Computed values

Within ωB97M-V//r²SCAN+rVV10, the reaction C3H8(g) → CH(CH3)2* + H* (dissociative adsorption; CH(CH3)2 goes to the Al adatom and H to the N rest atom) at an adatom and the nearest rest atom (bare Al and bare N) on clean AlN(000-1)-2×2 with Al adatoms (1.00 nm² cell) (remark: r2SCAN+rVV10 missed its lab check on barriers) is found to have a ΔE‡ (from the adsorbed state) of 1.26 eV, a transition-state energy relative to the separated reactants of 0.54 eV and an Ea,rev of 2.99 eV. The reaction O-SbCl2* + H2O + H2O → O-SbCl(OH)* + HCl + H2O (co-reactant's ligand exchange; following O-H* + SbCl3 → O-SbCl2* + HCl; the grafted Sb is bonded to one O of the surface) on alpha-cristobalite SiO₂ (101) surface, single silanol coverage 4.9 /nm² (1.63 nm² cell) was studied in RPBE//r²SCAN+rVV10 (remark: r2SCAN+rVV10 missed its lab check on barriers; the saddle may be that of another motion), where its ΔE‡ (from the adsorbed state) equals 0.76 eV, its transition-state energy relative to the separated reactants equals 0.11 eV, its reverse activation barrier with an intermediate as starting state equals 0.38 eV and its overall barrier height, largest energy difference between any state and a later, higher one, counting desorption equals 1.16 eV. The etch step (*N)2(*NH)Si(OCH3) + HF(g) → (*N)2SiF(OCH3)···*NH2 (HF adding across the Si-N back bond (to *NH)) on NH₂/NH-terminated β-Si₃N₄(0001) (6.0 NH₂/nm², 6.0 NH/nm²) (1.50 nm² cell) was studied in HSE06-D3(BJ)//r²SCAN+rVV10 (remark: r2SCAN+rVV10 missed its lab check on barriers), where its barrier height ΔE‡ above the adsorbed pre-reaction complex equals 1.55 eV. The reaction O-H* + O-AlMe(OiPr)* → (O)2Al(OiPr)* + CH4 (later ligand exchange; following O-H* + AlMe2(OiPr) → O-AlMe(OiPr)* + CH4; the grafted Al is bonded to one O and one OH of the surface) on hydroxylated HfO₂ (monoclinic) (-111), 2.3 terminal + 2.3 bridging OH/nm^2 (1.31 nm² cell) was studied in HSE06-D3(BJ)//r²SCAN+rVV10 (remark: r2SCAN+rVV10 missed its lab check on barriers), where its reaction barrier equals 1.78 eV and its backward barrier from the adsorbed products equals 1.07 eV. Within rev-vdW-DF2//r²SCAN+rVV10, the etch step (*Ge)(*GeH)2GeH + H2(g) → (*GeH)2GeH2 + *GeH (H2 breaking the Ge-Ge back bond) on Ge(110):H (1 H per top Ge) (1.36 nm² cell) (remark: r2SCAN+rVV10 missed its lab check on barriers) is found to have a barrier height ΔE‡ above the adsorbed pre-reaction complex of 2.30 eV, a transition-state energy relative to the separated reactants of 2.27 eV and an Ea,rev of 1.66 eV. The ligand transfer F* + NbCl5 → Cl* + NbFCl4, which hands Cl to a top Al atom (originally bonded to 6 F) on α-AlF3(01-12) at its sixfold site (1.92 nm² cell) was studied in r²SCAN+rVV10 (remark: this method missed its lab check on barriers; a higher saddle may lie on the way; a lower path may exist), where its barrier height measured from the adsorbed state equals 1.26 eV, its transition-state energy relative to the separated reactants equals -0.55 eV and its backward barrier from the adsorbed product state equals 1.03 eV. The reaction Si-H* + W(NtBu)2(NMe2)2 → Si-NMe2* + WH(NtBu)2(NMe2) (ligand's swap with surface hydrogen) on H/Si(100)-(2×1) with one H at each end of every dimer (1.18 nm² cell) was studied in HSE06-D3(BJ)//r²SCAN+rVV10 (remark: not checked against measurements), where its intrinsic activation energy (adsorbed state to transition state) equals 0.94 eV, its transition-state energy relative to the separated reactants equals 0.01 eV, its backward activation energy from the adsorbed product complex equals 0.72 eV and its largest energy rise from any state to any later state along the reaction coordinate, including product desorption equals 1.00 eV. The reaction Si-Si + NH3 → Si-NH2 + H-Si of one molecule with one Si-Si bond in silicon-rich amorphous SiN:H containing 13 at.% hydrogen (modeled as Si₅₂N₅₆H₁₆) (mean over 3 typical bonds) was studied in r²SCAN on r²SCAN+rVV10 geometries (remark: barely checked against measurements; the glass is a bond-switching model; probably about 0.2 eV too low, to judge by coupled cluster on molecules; many such bonds gave no path; at some sites a higher saddle may lie on the way; at some sites it includes the molecule's move from another atom, where it may react more easily), where its Ea (from the molecule's lowest state next to the bond) equals 2.02 eV. The reaction PH2* → PH* + H* (decomposition of an adsorbed fragment; the group's H moves to a surface C atom that is two bonds from its site) at two neighbouring top atoms (C-PH2 and bare C) on otherwise H-terminated (111) face of diamond (0.88 nm² cell) was studied in rev-vdW-DF2//r²SCAN+rVV10 (remark: r2SCAN+rVV10 missed its lab check on barriers), where its energy barrier equals 0.21 eV and its Ea,rev equals 1.02 eV. Within r²SCAN+rVV10, the reaction O-H* + Si3H8 → O-SiH2(SiH3)* + SiH4 (first ligand exchange) on hydroxylated α-Al₂O₃(0001) surface bearing 15.3 bridging OH per nm² (1.37 nm² cell) (remark: this method missed its lab check on barriers) is found to have an intrinsic activation energy (adsorbed state to transition state) of 1.53 eV, a transition-state energy relative to the separated reactants of 0.99 eV, a backward activation energy from the adsorbed product complex of 0.82 eV and a largest energy rise from any state to any later state along the reaction coordinate, including product desorption of 1.53 eV. The reaction Cl* + H* → HCl(g) (recombinative desorption) at the two atoms of one dimer (Ge-Cl and Sn-H) on otherwise Cl-covered Ge(001) with a (2×1) reconstruction (2.56 nm² cell) was studied in r²SCAN+rVV10 (remark: this method missed its lab check on barriers), where its reaction barrier equals 1.38 eV, its backward barrier from the adsorbed products equals 0.57 eV and its overall barrier height, largest energy difference between any state and a later, higher one, counting desorption equals 1.53 eV. The etch step PF3(g) → F (on 2 Mo) + PF2 (near the surface, with no covalent bond to it) (PF3 breaking its P-F bond) on 1L MoS₂ with a top-layer S vacancy concentration of 1/16 (1.40 nm² cell) was studied in RPBE//r²SCAN+rVV10 (remark: not checked against measurements; its electronic state is in doubt), where its barrier height ΔE‡ above the adsorbed pre-reaction complex equals 1.97 eV, its transition-state energy relative to the separated reactants equals 2.09 eV, its Ea,rev equals 0.26 eV and its overall activation energy (maximum energy increase from any state to any subsequent state) equals 2.09 eV.